| compound | case | method | remark | mean energy of reaction per molecule [eV] | reaction energy for re-adsorption of the most weakly bound molecule [eV] |
|---|---|---|---|---|---|
| amorphous InGaZnO4 with 6.9 OH/nm² | full inhibitor layer of (dimethylamino)trimethylsilane (bound by SiMe3(NMe2) + H* → SiC3H9* + C2H7N), 1.16 nm² cell, 3.4 molecules per nm² | ωB97M-V//r2SCAN+rVV10 | r2SCAN+rVV10 missed its lab check on layers' densities and losses; one patch of a glass that a learned potential made; the slab has a lower form | -0.96 | -0.73 |